- monoclinic La₂SnO in #15, (221̄) facet: r²SCAN work function φ 2.81 eV
- CsSr2LaRu4Ir4Si4As4 in P4/mmm: r²SCAN V/N 19.8 Å3/atom